Simulation summary

Formula, Symmetry, Functional, Result
Y2Ta3Si4, P2_1/c, DFT (r2SCAN), reflectivity (450 nm) 45 %; reflectivity (550 nm) 47 %; reflectivity (633 nm) 49 %; reflectivity (650 nm) 50 %
LaIn2, Fd-3m, DFT (r2SCAN), La 5d PDOS at E_F (states/eV/La atom) 1.04; La 4f PDOS at E_F (states/eV/La atom) 0.082; In 5s PDOS at E_F (states/eV/In atom) 0.026; In 5p PDOS at E_F (states/eV/In atom) 0.36